Calculated properties

(001)-oriented tetragonal Ho-Au compound HoAu2 surface [I4/mmm], t_film = 9.0 Å | PBEsol+SOC | surface formation energy: 1.30 J/m2
RuNi2Cu [R3m], (11-20) surface, 7.7 Å film | r2SCAN meta-GGA | surface formation energy: 2.24 J/m2
VNiGe [P21/m], (100) surface, 10.9 Å film | r2SCAN+rVV10 | surface formation energy: 2.05 J/m2
Mg3S2Se [Immm], (010) surface, 7.9 Å film | PET-OMAD-S (machine-learned potential) | surface formation energy: 0.44 J/m2
(110)-oriented orthorhombic SnGe2Se2Te surface [Cmc21], t_film = 17.1 Å | PET-MAD-S 1.6 (machine-learned potential) | surface formation energy: 0.07 J/m2
(110)-oriented monoclinic calcium titanium tungsten oxide CaTi2WO8 surface [C2/m], t_film = 14.1 Å | HSEsol+SOC (remark: doubtful: it includes the strain energy of another functional's geometry) | surface formation energy: 0.97 J/m2
(100)-oriented monoclinic ordered CdS0.4Se0.6 surface [C2], t_film = 14.2 Å | DFT-LDA (remark: doubtful: it includes the strain energy of another functional's geometry) | surface formation energy: 0.79 J/m2
(11-20)-oriented rhombohedral Ru-Pt compound Ru6Pt surface [R-3m], t_film = 4.0 Å | r2SCAN+SOC (remark: doubtful: it includes the strain energy of another functional's geometry) | surface formation energy: 2.81 J/m2
Nb2Ru [P-3m1], (11-20) surface, 6.7 Å film | PET-OMAD-S (machine-learned potential) | surface formation energy: 2.45 J/m2
(11-20)-oriented rhombohedral barium molybdenum fluoride BaMoF6 surface [R-3m], t_film = 3.7 Å | r2SCAN+D3(BJ)-ATM | surface formation energy: 0.28 J/m2
CaMg2Cu4 [I4/mmm], (100) surface, 13.1 Å film | PET-OMat-S (machine-learned potential) | surface formation energy: 1.11 J/m2
Pb4S3Se [P21/m], (010) surface, 10.5 Å film | DFT-LDA (remark: doubtful: it includes the strain energy of another functional's geometry) | surface formation energy: 0.50 J/m2
(010)-oriented orthorhombic Cd6SSe5 surface [Cmmm], t_film = 16.8 Å | DFT (PBEsol) | surface formation energy: 0.28 J/m2
(110)-oriented tetragonal aluminum antimonide AlSb surface [P42/mnm], t_film = 13.3 Å | HSE06 hybrid DFT | surface formation energy: 0.65 J/m2
(100)-oriented orthorhombic strontium hafnium sulfide Sr2HfS4 surface [Pbam], t_film = 10.9 Å | r2SCAN meta-GGA | surface formation energy: 0.91 J/m2
ScPdAu4 [C2/m], (010) surface, 12.9 Å film | PET-OMAD-S (machine-learned potential) | surface formation energy: 1.35 J/m2